1. BaZn3Sn4O12 (Im-3), aluminum replacing zinc: DD-RSH-CAM transition level above valence band (+1/0) 4.11 eV, transition level below conduction band (+1/0) 0.00 eV
2. KGdPdO3 (C2/m), (100) surface, ending in O over GdO: r2SCAN tensile surface stress averaged over directions 1.6 N/m
3. MgHgZn2S4 (I-42m), zinc-on-magnesium antisite defect: HSE06 (remark: further charges may be stable) transition level above valence band (+2/0) 0.14 eV, transition level below conduction band (+2/0) 2.54 eV
4. Cd2Ge2AsP3 (C2), (100) surface, ending in half a plane of P over CdGe: r2SCAN tensile surface stress averaged over directions 1.2 N/m
5. LaRhSi2 (010) (Cmcm), top layer Rh, then 2 Si and, on the other side, top layer La, then Si: r2SCAN mean surface energy 1.56 J/m², mean tensile surface stress averaged over directions -0.8 N/m
6. SrBiO3 (11-20) (R3), top layer 2 O, then O, from the bulk band edges: r2SCAN ionization energy 5.47 eV
7. 2H-cuprous ferrite (10-10) (P63/mmc), top layer CuO2, then 2 Fe: r²SCAN+U outer atoms move out from slab middle (O) -0.07 Å, outer atoms move out from slab middle (Cu) -0.13 Å
8. TiSn3O8 (Immm), Ti vacancy, in the growth that favours it most: r²SCAN with HSE06 band edges (remark: further charges may be stable) formation energy with Fermi level at valence band top (charge -4) 15.69 eV
9. TmCr4Al8 (I4/mmm), (101) surface, ending in half a plane of Al over Al and Cr2Al2: r2SCAN work function 4.37 eV
10. B2 WMo (111) (Pm-3m), top layer a half layer of Mo, then W: r2SCAN tensile surface stress averaged over directions 2.1 N/m
11. BaCaAg2Sb2 (P-3m1), (0001) surface, ending in half a plane of Ba over Sb: r²SCAN+rVV10 surface energy 0.89 J/m²
12. beta-cupric pyrophosphate (110), top layer O, then O and Cu, from the bulk band edges: r2SCAN electron affinity 5.24 eV
13. aluminium sulphide (I41/amd), magnesium replacing aluminum, 8e site (0, 0.25, 0.2): DD-RSH-CAM (remark: further charges may be stable) transition level above valence band (0/-1) 0.61 eV, transition level below conduction band (0/-1) 2.46 eV
14. olivine-type Mg2SiSe4, excess electron self-trapped as a small polaron: r2SCAN (remark: no self-trapped carrier was found) trapping energy 0.00 eV
15. MgAl2SiN4 (I-42m), neutral missing magnesium atom, at the Mg-rich extreme: r2SCAN unrelaxed formation energy 6.98 eV, change of net moment 2 μB
16. trigonal potassium fluorogermanate, missing fluorine atom: r²SCAN with HSE06 band edges zero phonon line (hole capture at charge 0) 5.66 eV, relaxation energy (hole capture at charge 0) 2.60 eV, mean phonon energy (hole capture at charge 0) 47 meV, lower bound on the Huang Rhys factor (hole capture at charge 0) 55.0, classical barrier to nonradiative capture (hole capture at charge 0) 0.90 eV, emission peak if radiative (hole capture at charge 0) 3.06 eV